N dangling bond bonded to two Si and one Ga, close to the interface of Si3N4 on polar GaN faces, 1.4 Å into the amorphous Si3N4 from interface 1, the Ga face, (0001), of GaN against Si3N4, total charge 0, reaction: N• + H2 → N-H + H by RPBE + transition-state theory with a kT/h prefactor (remark: one path at one site in one model; not checked against measurements) => lg(k_f/s⁻¹), ZPE-corrected, at 125 °C 6.4, lg(k_f/s⁻¹), ZPE-corrected, at 400 °C 9.3, log10 k_r (s⁻¹, ZPE-corrected, T = 125 °C) 10.1, log10 k_r (s⁻¹, ZPE-corrected, T = 400 °C) 11.5
amorphous InGaZnO_x (In/Ga/Zn molar ratio 2/1/1), O atom (of a hydroxyl; neighbours Zn at 2.06 Å (which has 4 O), In at 2.23 Å (5 O), In at 2.42 Å (6 O); H at 0.978 Å; 0.98 Å from the defect) at interstitial H (charge +1; as a hydroxyl; nearest metals Zn at 2.5 Å, In at 2.7 Å, In at 2.8 Å, In at 3.2 Å and In at 3.2 Å) by HSE06 on r2SCAN geometries (remark: such values missed their lab check; a learned potential made the glass) => oxygen-17 quadrupolar coupling C_Q -5.73 MHz, quadrupolar asymmetry parameter η_Q 0.16